DFT results

orthorhombic Sr2Ge(1 0 0) (#62), terminated by Sr over Sr and 2 Ge by r²SCAN -> displacement of surface strontium atoms away from the middle of the slab -0.36 Å
Ca3 Mg1 Pd3(0 1 0) (#63), terminated by 2 Ca over Pd and 2 Pd by r²SCAN -> displacement of surface calcium atoms away from the middle of the slab -0.15 Å
TiCoPtZn (F-43m), (110) surface, ending in TiCoPtZn over TiCoPtZn by r²SCAN -> displacement of surface zinc atoms away from the middle of the slab 0.14 Å, displacement of surface cobalt atoms away from the middle of the slab -0.11 Å, displacement of surface titanium atoms away from the middle of the slab -0.05 Å, displacement of surface platinum atoms away from the middle of the slab -0.08 Å
10H-ZnS (P63mc), (11-20) surface, ending in ZnS over ZnS by r²SCAN -> displacement of surface zinc atoms away from the middle of the slab -0.44 Å, displacement of surface sulfur atoms away from the middle of the slab 0.12 Å
PbLa3I3 (I4132), (100) surface, ending in LaI over PbLaI by r2SCAN+rVV10 -> displacement of surface iodine atoms away from the middle of the slab 0.02 Å, displacement of surface lanthanum atoms away from the middle of the slab -0.32 Å
trigonal BiF3(10-11), terminated by F over a half-occupied layer of F, a half-occupied layer of F and Bi by r²SCAN -> displacement of surface fluorine atoms away from the middle of the slab -0.17 Å
Ge1 La1 Pd1 Sn1(0 0 1) (#63), terminated by Ge1 La1 Pd1 Sn1 over Ge1 La1 Pd1 Sn1 by r²SCAN -> displacement of surface lanthanum atoms away from the middle of the slab -0.15 Å, displacement of surface palladium atoms away from the middle of the slab -0.17 Å, displacement of surface tin atoms away from the middle of the slab 0.21 Å, displacement of surface germanium atoms away from the middle of the slab 0.03 Å
Fe2 Hf1 Si2(0 1 1) (#57), terminated by Hf over Si by r²SCAN -> displacement of surface hafnium atoms away from the middle of the slab -0.11 Å
C5H10N7NaO2(0 1 1) (#2), terminated by H (out of NaC3H2N) over H (out of CH2), H (out of HN), CO (out of CNO), N, H, N (out of CNO), N (out of HN), CH (out of CH2), NaC3HN (out of NaC3H2N) and HN by r2SCAN+rVV10 -> displacement of surface hydrogen atoms away from the middle of the slab -0.17 Å
In2Ti2O7 (C2/m), (010) surface, ending in In over 2 O by r²SCAN -> displacement of surface indium atoms away from the middle of the slab -0.22 Å
CdSiN2 (I-42d), (110) surface, ending in N over CdSi by r²SCAN -> displacement of surface nitrogen atoms away from the middle of the slab 0.04 Å
C7H7NO5U (P-1), (01-1) surface, ending in H (out of CH) over H, C, half a plane of C, H, C, O, C (out of CH) and HN by r2SCAN+rVV10 -> displacement of surface hydrogen atoms away from the middle of the slab 0.14 Å
CaCu2O4 (Pmna), (001) surface, ending in half a plane of O over Cu by r²SCAN -> displacement of surface oxygen atoms away from the middle of the slab -0.23 Å
C1 N1 Zr2(1 1 0) (#123), terminated by C1 N1 Zr2 over C1 N1 Zr2 by r²SCAN -> displacement of surface zirconium atoms away from the middle of the slab -0.11 Å, displacement of surface carbon atoms away from the middle of the slab 0.04 Å, displacement of surface nitrogen atoms away from the middle of the slab -0.07 Å
CaCuP (P63/mmc), (10-12) surface, ending in CuP over 2 Ca by r²SCAN -> displacement of surface phosphorus atoms away from the middle of the slab -0.13 Å, displacement of surface copper atoms away from the middle of the slab -0.15 Å
Rb2 S4 Zn3(0 1 0) (#72), terminated by Zn over 2 S by r²SCAN -> displacement of surface zinc atoms away from the middle of the slab -1.83 Å
Mn1 Nb2 Se4(4 0 -1) (#12), terminated by a half-occupied layer of Se over a half-occupied layer of Mn, a half-occupied layer of Nb, a half-occupied layer of Se, a half-occupied layer of Se, a half-occupied layer of Nb, Se, a half-occupied layer of Mn, a half-occupied layer of Se and Nb by r²SCAN -> displacement of surface selenium atoms away from the middle of the slab -0.01 Å
spinel Cu2GeO4(0 0 1), terminated by a half-occupied layer of Cu over 2 O by r²SCAN -> displacement of surface copper atoms away from the middle of the slab -0.81 Å
Al1 W3(2 1 1) (#223), terminated by W over WAl by r²SCAN -> displacement of surface tungsten atoms away from the middle of the slab -0.25 Å
Ir1 Si3 Tb1(1 0 0) (#107), terminated by Ir1 Si3 Tb1 over Ir1 Si3 Tb1 by r²SCAN -> displacement of surface silicon atoms away from the middle of the slab 0.07 Å, displacement of surface terbium atoms away from the middle of the slab -0.25 Å, displacement of surface iridium atoms away from the middle of the slab -0.07 Å
AgInSe2 (R-3m), (0001) surface, ending in half a plane of Ag over Se by r²SCAN -> displacement of surface silver atoms away from the middle of the slab -0.46 Å
MAX-phase Mo2GaC(10-10), terminated by Ga (out of Mo2Ga) over 2 Mo (out of Mo2Ga) and 2 C by r²SCAN -> displacement of surface gallium atoms away from the middle of the slab -0.17 Å
In2 S3 Si1(1 0 0) (#2), terminated by In over S by r2SCAN+rVV10 -> displacement of surface indium atoms away from the middle of the slab -0.58 Å
FeC6H2O4N2·2H2O (P-1), (100) surface, ending in H (out of H2O) over HO (out of H2O) and O by r2SCAN+rVV10 -> displacement of surface hydrogen atoms away from the middle of the slab 0.11 Å